DFT results

hybrid DFT (HSE06) gives LaPd4Zn (space group F-43m) (remark: doubtful: it includes the strain energy of another functional's geometry) a heat of formation of -0.76 eV atom⁻¹.
DFT-PBEsol gives Rh5Fe (space group P4/mmm) (remark: not the ground state) a heat of formation of 0.00 eV atom⁻¹.
MACE-MPA-0 (machine-learned potential) predicts that CsAuZnSe2 (space group Cmme) has a heat of formation of -0.76 eV atom⁻¹.
DFT-PBEsol predicts that Y5Ge2O12 (space group C2/m) has a heat of formation of -3.03 eV atom⁻¹.